First-principles data

| crystal | system | theory | remark | change in adsorption energy relative to the clean surface (positive = weaker binding) [eV] |
|---|---|---|---|---|
| CH2 on Ru(0001) with preadsorbed ethylbenzene (1.3 molecules/nm²) | 1.59 nm² cell, PhEt: ethylbenzene | optB88-vdW//rev-vdW-DF2 | the same calculation in rev-vdW-DF2 missed its lab check on clean surfaces; the clean surface's cell may differ in width | 0.04 |
| Ni(dmap)2 adsorbed on Ni/Si-terminated NiSi(111) precovered with 1.3 dmap per nm² | 1.54 nm² cell, dmap: 1-dimethylamino-2-propoxide | r2SCAN+rVV10//rev-vdW-DF2 | the same calculation in rev-vdW-DF2 missed its lab check on clean surfaces; an adsorbed state may be short-lived | 0.57 |
| HI on MeCp-covered Ir(111) (MeCp coverage 1.9 nm⁻²) | 1.61 nm² cell | RPBE//rev-vdW-DF2 | the same calculation in rev-vdW-DF2 missed its lab check on clean surfaces; an adsorbed state may be short-lived; the clean surface was searched harder than the layer; the clean surface's cell may differ in width | 0.45 |
| H2O2 on CH2CHCH2-precovered Rh(111) (3.0 CH2CHCH2/nm²) | 1.01 nm² cell | optB88-vdW//rev-vdW-DF2 | the same calculation in rev-vdW-DF2 missed its lab check on clean surfaces; an adsorbed state may be short-lived | 0.02 |
| HCO on C6H6-precovered Mo(321) (1.2 C6H6/nm²) | 1.67 nm² cell | optB88-vdW//rev-vdW-DF2 | the same calculation in rev-vdW-DF2 missed its lab check on clean surfaces; the clean surface's cell may differ in width | -0.01 |
| MoO2Cl adsorbed on the Si-terminated Mo3Si(110) surface precovered with 17.7 Si atoms/nm² | 1.35 nm² cell | RPBE//rev-vdW-DF2 | the same calculation in rev-vdW-DF2 missed its lab check on clean surfaces; the search may have missed a lower arrangement of the layer; the clean surface was searched harder than the layer | 0.65 |
| Al(CH3)3 adsorbed on the mixed aluminum/nickel-terminated (110) face of NiAl already covered with 7.5 CH3 species per square nanometer | 0.94 nm² cell | optB88-vdW//rev-vdW-DF2 | the same calculation in rev-vdW-DF2 missed its lab check on clean surfaces; the layer has a lower arrangement that the search missed; it binds differently on the clean surface | 0.20 |
| Co(tmeda)Cl2 adsorbed on Si-terminated CoSi2(111) precovered with 6.1 I per nm² | 1.49 nm² cell, tmeda: tetramethylethylenediamine | optB88-vdW//rev-vdW-DF2 | the same calculation in rev-vdW-DF2 missed its lab check on clean surfaces; an adsorbed state may be short-lived; the clean surface was searched harder than the layer; it binds differently on the clean surface | 1.79 |